crystal, symmetry, method, result
MnRhPt2, P4/mmm, r2SCAN, distance between the nearest manganese and rhodium atoms 2.73 angstrom; shortest Pt–Pt distance 2.73 angstrom
YSc2Hf3N6, C2/m, r2SCAN, distance between the nearest hafnium and nitrogen atoms 2.20 angstrom; distance between the nearest scandium and nitrogen atoms 2.30 angstrom; distance between the nearest yttrium and nitrogen atoms 2.36 angstrom
TiV2W5, I4/mmm, r2SCAN, distance between the nearest titanium and tungsten atoms 2.70 angstrom; distance between the nearest vanadium and tungsten atoms 2.70 angstrom; shortest W–W distance 2.70 angstrom
K2TiOS2, C2/c, r2SCAN, distance between the nearest titanium and oxygen atoms 1.70 angstrom; distance between the nearest titanium and sulfur atoms 2.39 angstrom; distance between the nearest potassium and oxygen atoms 2.63 angstrom